Simulation summary

When the (100) face of LuZrSb (I4/mmm) (4.3-Å-thick slab) is calculated with PET-OMat-S (machine-learned potential), the γ_surf is 1.22 J/m².

We ran PBE on the (100) surface of TaNbN2 (Imm2) (8.9 Å film) and found that its γ_surf is 2.96 J/m².

We ran PBE on the (11-20) face of CdZnSeTe (R3m) (6.6-Å-thick slab) and found that its γ_surf is 0.27 J/m².

In the lab, Pt (Fm-3m) shows a mean surface energy of 2.28 J/m² (polycrystal). When the (001) surface of Pt (Fm-3m) (15.9 Å film) is calculated with PBEsol (remark: doubtful: it includes the strain energy of another functional's geometry), the γ_surf is 2.29 J/m².

We ran LDA on the (010) surface of RuIr5 (C2/m) (12.1 Å film) and found that its γ_surf is 3.62 J/m².

We ran PET-MAD-S 1.6 (machine-learned potential) on the (11-20) face of In2CTe (R3m) (3.9-Å-thick slab) and found that its γ_surf is 0.44 J/m².

When the (100) face of Nb2VN3 (Pmn21) (7.3-Å-thick slab) is calculated with RPBE (remark: doubtful: it includes the strain energy of another functional's geometry), the γ_surf is 2.58 J/m².

When the (101) face of L10 TiGa (9.1-Å-thick slab) is calculated with SCAN (remark: doubtful: it includes the strain energy of another functional's geometry), the γ_surf is 1.79 J/m².